Calculated properties

Sc2TeO6 [P321] / DFT-r2SCAN / G-modulus 73 GPa / E-modulus 191 GPa
corundum-type Ti2O3 [R-3c] / DFT-r2SCAN / G-modulus 96 GPa / E-modulus 254 GPa; vs expt.: shear modulus 94.5 GPa
BiInO4 [Cmmm] / r2SCAN+rVV10 / G-modulus 64 GPa / E-modulus 170 GPa
KGe3As3 [Pnma] / DFT-r2SCAN / G-modulus 15 GPa / E-modulus 36 GPa
LiNi3AlO5 (lithium nickel aluminum oxide) [C2/m] / r2SCAN+U / G-modulus 115 GPa / E-modulus 288 GPa
Zn3Al2 intermetallic [R-3m] / DFT-r2SCAN / G-modulus 36 GPa / E-modulus 94 GPa
ScNbNi2Sn2 intermetallic [I-42d] / r2SCAN+rVV10 / G-modulus 80 GPa / E-modulus 201 GPa
Y5Ni2Sb (yttrium nickel antimonide) [I4/mcm] / DFT-PBEsol / G-modulus 25 GPa / E-modulus 67 GPa
YZr2N3 (yttrium zirconium nitride) [I4/mmm] / DFT-PBEsol / G-modulus 161 GPa / E-modulus 392 GPa
InGaAsP [I2_12_12_1] / r2SCAN+rVV10 / G-modulus 40 GPa / E-modulus 102 GPa
Ca2BN [P2_1/c] / DFT-r2SCAN / G-modulus 19 GPa / E-modulus 51 GPa
Y3NiZn3Ge2 (yttrium nickel zinc germanide) [P-62m] / DFT-r2SCAN / G-modulus 53 GPa / E-modulus 134 GPa
CdSc2Se4 (cadmium scandium selenide) [Fd-3m] / r2SCAN+rVV10 / G-modulus 21 GPa / E-modulus 57 GPa
Sc3Ga5O12 [Pm] / DFT-r2SCAN / G-modulus 71 GPa / E-modulus 186 GPa
La4GeSbTe2 [P2/m] / DFT-r2SCAN / G-modulus 32 GPa / E-modulus 81 GPa
Lu3Te4 [Cmmm] / DFT-r2SCAN / G-modulus 32 GPa / E-modulus 79 GPa
Tl2Cu2SnTe4 (thallium copper tin telluride) [Fmm2] / r2SCAN+rVV10 / G-modulus 18 GPa / E-modulus 45 GPa
Ca4ZnO5 [C2/m] / DFT-r2SCAN / G-modulus 65 GPa / E-modulus 165 GPa
Ti3Cu2 intermetallic [I4/mmm] / DFT-r2SCAN / G-modulus 55 GPa / E-modulus 144 GPa
FeV2O6 (iron vanadium oxide) [C2/c] / r2SCAN+U / G-modulus 18 GPa / E-modulus 49 GPa
Mo [Im-3m] / DFT-r2SCAN / G-modulus 127 GPa / E-modulus 330 GPa; vs expt.: shear modulus 123 GPa (isotropic-solid value), Young's modulus 325 GPa (bcc, 298 K)
LaZrPt intermetallic [P4/nmm] / r2SCAN+D4 / G-modulus 25 GPa / E-modulus 70 GPa
Ag2Ga2TeSe3 [C2] / r2SCAN+rVV10 / G-modulus 16 GPa / E-modulus 43 GPa
Ti2NbGe2 (titanium niobium germanide) [P4/mbm] / DFT-r2SCAN / G-modulus 93 GPa / E-modulus 232 GPa